DFT results

At the DFT (r2SCAN) level, an O atom (bonded to 3 Ga at 1.82 to 1.97 Å) (the higher in coupling of 2 such) in indium gallium oxide (amorphous, 1 In per 5 Ga) (defect-free, quenched sample 7) (remark: such values missed their lab check; a learned potential made the glass) shows a quadrupole coupling C_Q of ¹⁷O of 4.10 MHz and a field-gradient asymmetry η of 0.86.
According to ωB97M-V/C-PCM//B3LYP-D4, Si–N bond cleavage in Si(CH3)(OH)2-NHSiH3 (SiCN cluster model) by HF with HCl in aqueous solution (3 further explicit waters, etchant at 1 mol/L, its parts already together, associative path) (remark: this method missed its lab check; ωB97M-V's Si-N barriers are far below those from measured etch rates) has a Gibbs energy barrier at 25 °C (largest rise from the reactants or any minimum reached first) of 25.4 kJ/mol and a log10 of the Eyring rate per bond in s⁻¹ (25 °C, 1 mol/L of preassociated etchant) of 8.3.
At the HISS level, the oxygen-vacancy–hydrogen complex near the interface of a-Al2O3-capped β-Ga2O3(-201) (1.4 Å into the amorphous Al2O3 from interface 1) (remark: one site in one model; shallow levels aren't counted; the passivant doesn't stay bonded at the defect; its depth differs with its charge) shows a stable charge with the Fermi level at the VBM of β-Ga2O3 of 3 e and a stable charge with the Fermi level at the CBM of β-Ga2O3 of 1 e.
At the r²SCAN+rVV10 level, the band of the symmetric Ge-H stretch of GeH2 bonded to Ge and Si (one mode per cell) at the reacting site after the step Ge2H6(g) → Ge2H5* + H* (at the two atoms of one dimer (bare Si and bare Si)) on (2×1) Si(001) with H termination everywhere else (2.4 nm² cell) (remark: not checked against measurements; the product may have lower forms) shows an infrared intensity (per cell, field normal to the surface) of 2.8 km/mol.
According to RPBE ΔSCF on r²SCAN+rVV10 geometries, a Sn atom (bonded to 4 N, and to N of the surface) of intact adsorbed Sn(NMe2)4 on bare cubic TaN(100), distorted (coverage 0.65 per nm²) (remark: not checked against measurements; the thin slab distorts; the surface is metastable, as it has a lower form; the slab is probably too thin, so it may be 0.4 eV off; at best metastable, as a reacted form is lower) has a core-level Sn 3d5/2 binding-energy shift (relative to Sn bonded to 4 N in gaseous Sn(NMe2)4, after adding the adsorbate-free surface's work function) of -1.61 eV.
According to RPBE, a 2-atom Sb cluster on Ru(0001), with a full layer of H in fcc hollows (lowest form found, unreacted with the surface) (remark: the same calculation in r2SCAN+rVV10 missed its lab check) has a binding energy per atom against free atoms (positive if bound) of 2.56 eV.
At the TASK level, interstitial H near the Si3N4/GaN interfaces on both polar faces (2.7 Å into the amorphous Si3N4 from interface 1, the Ga face, (0001), of GaN against Si3N4, bonded to 1 N at charge +2, bonded to 1 Si at charge -1) (remark: one site in one model; one charge is only metastable; the defect moves or rebonds away from this site; the same calculation in HSE06 missed its lab check) shows a transition level above valence band of GaN (+2/+1) of -0.81 eV.
According to HISS, a Cu dopant on a Si site (Cu_{Si}) in 3C-carborundum (net spin 3 μB at charge 0 and 2 μB at charge -1) (remark: the spin is unsure; such values missed their lab check) has an emission width at 0 K (electron capture at charge 0) of 0.30 eV and an emission width at 0 K (hole capture at charge -1) of 0.33 eV.
According to LAK with a full core hole on r²SCAN geometries, an O atom (neighbours Zn at 1.91 Å (which has 4 O), Zn at 1.92 Å (4 O), Zn at 2.10 Å (5 O), In at 2.18 Å (6 O)) in indium zinc oxide (amorphous, 1 In per 5 Zn) (defect-free, quenched sample 4, 1 eV broadening, energy scale calibrated to ZnO's measured peak) (remark: not checked against measurements; a learned potential made the glass) has a peak cross-section of the O K-edge absorption (1st of 3 peaks) of 1.09 Mb, a peak cross-section of the O K-edge absorption (2nd of 3 peaks) of 0.52 Mb and a peak cross-section of the O K-edge absorption (3rd of 3 peaks) of 0.46 Mb.
At the ωB97X-D3(BJ) level, the transition state of the gas-phase ligand exchange MoHCp(CO)3 + AlCl3 → MoCpCl(CO)3 + AlHCl2 (singlet path) shows a magnitude of the imaginary frequency of 252 cm-1 and a total Hirshfeld charge on the first reactant's atoms of 0.41 e.
According to HSE06 on r²SCAN geometries, an O atom (neighbours Ga at 1.79 Å (which has 4 O), Ga at 1.92 Å (5 O), In at 2.23 Å (4 O); 3.41 Å from the defect) at an O vacancy with one H 3.9 Å away (charge 0; as H on metal; the missing O was bonded to 1 In, 2 Ga and 1 Zn; the metals nearest to the vacant site are In at 2.0 Å, Zn at 2.3 Å, Zn at 2.4 Å, In at 2.6 Å and Zn at 3.5 Å) in low-density a-InGaZnO4 (ρ = 5.24 g/cm³) (remark: not checked against measurements; a learned potential made the glass; it may ionize in a larger cell; this form is never the stable one in HSE06) has an isotropic ¹⁷O hyperfine coupling of -45.5 MHz, a principal ¹⁷O hyperfine value (smallest in size) of -38.2 MHz, a principal ¹⁷O hyperfine value (middle in size) of -38.5 MHz and a principal ¹⁷O hyperfine value (largest in size) of -59.9 MHz.
At the DFT (PBEsol) level, wurtzite Zn0.67Mg0.33O with Zr on 4.17% of the cation sites and compensating vacancies on 4.17% of the cation sites (stress-free, one quasi-random Zn28Mg16Zr2O48 cell, lowest unconstrained path found for polarization reversal in 48 formula units) (remark: not checked against measurements) shows a switching barrier of 20.0 meV per formula unit.
According to DFT (PBEsol), Re on Mo's site at the ⟨100⟩ edge dislocation in Mo (space group Im-3m) (Burgers vector ⟨100⟩, line along ⟨011⟩, glide plane (011), one defect per 8.9 Å of line) has a distance from Re to its nearest atom (in the bulk) of 2.71 Å and a Löwdin charge of Re (in the bulk) of 0.18 e.
According to r²SCAN molecular dynamics, the recoil ejection of W from the surface of initially bare W(110), then modified (added H: 4.7 per nm²) (kick along the outward normal to the W atom, which has 10 W-W and 2 W-H bonds to the surface and lies 1.11 Å below the highest atom, 0.85 nm² cell at 0 K, one trajectory after a recoil of 11.54 eV) has a force pulling the W back (at 161.42 fs) of 1.28 eV/Å, a force pulling the W back (at 210.32 fs) of 0.64 eV/Å and a force pulling the W back (at 271.33 fs) of 0.27 eV/Å.
At the DFT (r2SCAN) level, an O atom (bonded to 3 Ga and 1 Zn; 2.77 Å from the defect) at an O vacancy (charge +2; the missing O was bonded to 3 Ga and 1 Zn; nearest metals Ga at 2.4 Å, Ga at 2.4 Å, Ga at 2.5 Å, Zn at 2.7 Å and Zn at 3.0 Å) in gallium zinc oxide (amorphous, 2 Ga per 1 Zn) (remark: not checked against measurements; a learned potential made the glass; includes a lasting rearrangement of the glass; without the cell's charged background, about 0.2 eV higher per unit of positive charge; with the core hole its sign may differ) shows an initial-state O 1s binding-energy shift (relative to its element's mean in the defect-free film) of 0.65 eV and an initial-state O 1s binding-energy shift (relative to the same atom without the defect) of 0.12 eV.
According to harmonic transition-state theory on optB88-vdW//rev-vdW-DF2, the elementary step H2O* → OH* + H* on EtCp-covered Ir(211) (1.6 EtCp nm⁻²) (1.82 nm² cell) (remark: the same calculation in rev-vdW-DF2 missed its lab check on clean surfaces' barriers; any barrier to entering the layer is left out) has a log10 of the reaction probability per collision from the gas (300 °C, if the layer doesn't block it) of -0.7.
At the DFT (r2SCAN) level, a Zn atom (bonded to 4 O; to 5 O without the defect; 3.90 Å from the defect) at interstitial H (charge -1; as H on metal; nearest metals Zn at 1.6 Å, Zn at 1.8 Å, Zn at 2.5 Å, In at 2.9 Å and Zn at 3.3 Å) in indium zinc oxide (amorphous, 1 In per 2 Zn) (remark: such values missed their lab check; a learned potential made the glass; usually not the lowest form at this charge) shows a quadrupole coupling C_Q of ⁶⁷Zn of 18.2 MHz and a field-gradient asymmetry η of 0.61.
According to hybrid DFT (HSE06), a Mn dopant on a Si site (Mn_{Si}) in zinc-blende Si0.5Ge0.5 (an ordered alloy, charge 0, spin 3/2, about C3v symmetry, nucleus: Si with 4 Ge at 2.40 to 2.41 Å, 3.92 Å from the atom with the most spin, mean of 6 alike) (remark: may be spin-contaminated; sensitive to the k-mesh; the isotropic part lacks core polarization) has an isotropic ²⁹Si hyperfine coupling a of -3.87 MHz and an axial ²⁹Si hyperfine coupling b (A∥ = a + 2b) of 0.76 MHz.
According to DD-RSH-CAM, Re on B's site in zinc-blende BP (space group F-43m) (remark: a charge may not be stable) has a highest stable charge of 1 e and a lowest stable charge of 0.00 e.
According to r²SCAN ΔSCF on r²SCAN+rVV10 geometries, a C atom (bonded to H, 2 C and Ru; one of 7 alike) of intact adsorbed Ru(EtCp)2 on amorphous HfO2 surface with F at an areal density of 6.7 atoms/nm² (coverage 0.84 per nm²) (remark: its lab check passed, but had no case like this; one small patch, and a learned potential made the glass; the surface is metastable, as it has a lower form) has a core-level C 1s binding energy (from the vacuum level of the adsorbate-free surface, calibrated to one measured line) of 290.07 eV.
At the r²SCAN on HSE06 geometries level, a N–F defect pair (N_{O}–F_{O}) in zircon-type hafnium(IV) silicate (charge +1, spin 1/2, about Cs symmetry, nucleus: Si with 3 O at 1.62 to 1.63 Å and 1 N at 1.74 Å, 1.74 Å from the atom with the most spin) (remark: the isotropic part lacks core polarization) shows an isotropic ²⁹Si hyperfine coupling a of 35.7 MHz and an axial ²⁹Si hyperfine coupling b (A∥ = a + 2b) of 0.95 MHz.
According to PBE0-D3(BJ)/SMD//B3LYP-D4, F⁻-mediated splitting of Si(SiH3)2(OH)-GeH3 (SiGe model cluster) at its Si–Ge bond under aqueous conditions (3 further explicit waters, etchant at 1 mol/L, associative path) (remark: this method missed its lab check; no saddle was found, so a constrained structure stands in for it) has a Gibbs energy of the second transition state relative to the separated reactants (Si-Ge breaks, 25 °C) of 34.4 kJ/mol.
At the DFT (PBEsol) level, S-for-Al substitution at the metastable form of the commensurate interface of IrAl(110) with O-terminated low-quartz SiO2(0001) (one solute atom per 1.27 nm², matched at 10:6 surface cells, rotated by 0°, SiO2 strained by 1.4% and -0.6%) (remark: not checked against measurements; an idealized interface, with no sites tried inside the SiO2; the partner has distorted; the clean interface may be only metastable; the solute relaxes over 1 Å off that site) shows a segregation energy from a substitutional site in bulk IrAl (negative if bound) (most stable site) of -2.48 eV.
According to hybrid DFT (HSE06), a missing O atom (v_{O}) in zircon (ZrSiO4) (net spin 0 μB at charge 0 and 1 μB at charge -1) (remark: such energies were too low in their lab check) has a vertical photoionization energy (electron release from charge -1) of 1.41 eV and a vertical emission energy if radiative (hole capture at charge -1) of 5.05 eV.
According to TASK on r²SCAN geometries, SiGe (F-43m) with Cd on 6.25% of the Ge sites (1.5×10²¹ cm⁻³) (ordered alloy, periodic array of neutral dopants, at the undoped r2SCAN lattice, no spin-orbit coupling) (remark: not checked against measurements) has a number of free holes per dopant of 2.
According to detailed balance with unit sticking on optB88-vdW//rev-vdW-DF2, CH3C(CH3)NH adsorbed on Hf/N-terminated HfN(100) (remark: the same calculation in rev-vdW-DF2 missed its lab check on binding energies) has a log10 of the desorption rate constant in s⁻¹ (200 °C) of -3.1, a log10 of the desorption rate constant in s⁻¹ (300 °C) of 0.5 and a log10 of the desorption rate constant in s⁻¹ (400 °C) of 3.1.
According to HSE06 on r²SCAN geometries, c-SrTiO3:La (Pm-3m) with La_Sr on 12.5% of Sr sites, 2.1×10²¹ cm⁻³ (periodic array of neutral dopants, at the undoped r2SCAN lattice, no spin-orbit coupling) (remark: not checked against measurements; forms that distort the whole host were lower) has a Fermi level above the conduction band edge (undoped host with as many electrons in rigid bands) of 0.242 eV and a density of states at the Fermi level (undoped host with as many electrons in rigid bands) of 1.5e+22 per eV per cm³.
According to r²SCAN+rVV10, the removal of one surface atom as GeCl2(g) on Ge(111)-H surface (one H on each top Ge atom) at an adsorbed HCl coverage of 4.8 per nm² (1.25 nm² cell) (remark: not checked against measurements; a rebuilt layer, which a real surface needn't reach; an upper bound) has a removal energy (at the easiest site found, with any ligands taken from the surface) of 2.76 eV.
According to r²SCAN+rVV10 on rev-vdW-DF2 geometries, an ordered monolayer of the thiol C4H10S (R-SH → RS* + H*, R = butyl, H* on a surface anion) on bare tetragonal SrTiO3(001), TiO2-ended (4.95 molecules per nm², 3 per cell) (remark: this kind of calculation missed its lab check; such changes were mostly too negative; protons moved, so the layer isn't quite the equation's product) has a change in work function on coating (the step in the vacuum level, with no band bending) of -0.14 eV.
At the r²SCAN on HSE06 geometries level, an O–W defect pair (O_{i}–W_{Hf}) in ordered Hf0.5Zr0.5O2 (space group #7) (polar orthorhombic phase, Hf and Zr in alternate (001) planes, charge +1, spin 1/2, about C1 symmetry) (remark: this charge is never the stable one) shows a net spin on all the Hf atoms of 0.00 electrons, a net spin on all the O atoms of 1.03 electrons, a net spin on all the W atoms of -0.03 electrons and a net spin on all the Zr atoms of 0.01 electrons.
According to rev-vdW-DF2, CH3CH(CH3)NCHCNCH(CH3)CH3 adsorbed on Co/Si-terminated CoSi2(110) has a shortest bond from adsorbate N to surface Si of 1.86 Å, a shortest bond from adsorbate C to surface Si of 1.84 Å, a shortest bond from adsorbate C to surface Co of 2.13 Å, a shortest bond from adsorbate N to surface Co of 2.00 Å, a longest C-C bond length within the adsorbate of 1.53 Å and a longest C-N bond length within the adsorbate of 1.50 Å.
According to DFT (r2SCAN), a Ga atom (bonded to 4 O; 3.81 Å from the defect) at an O vacancy (charge +2; the missing O was bonded to 1 In, 2 Ga and 1 Zn; nearest metals In at 2.4 Å, Ga at 2.5 Å, Zn at 2.7 Å, Ga at 2.8 Å and Zn at 3.2 Å) in amorphous In-Ga-Zn oxide (In:Ga:Zn = 1:4:1) (remark: such values missed their lab check; a learned potential made the glass; includes a lasting rearrangement of the glass) has a quadrupole coupling C_Q of ⁷¹Ga of 4.6 MHz and a field-gradient asymmetry η of 0.78.